Calculations on a Zn atom (bonded to 4 O; 3.50 Å from the defect) at interstitial H (charge -1; as H on metal; nearest metals Zn at 1.8 Å, In at 1.9 Å, In at 2.8 Å, Ga at 2.8 Å and In at 3.1 Å) in amorphous InGaZnO<sub>4</sub> with a low mass density of 5.24 g cm⁻³ with DFT (r2SCAN) (remark: such values missed their lab check; a learned potential made the glass; usually not the lowest form at this charge) yield a ⁶⁷Zn NMR quadrupolar coupling parameter C_Q of 19.6 MHz and a η (EFG) of 0.23.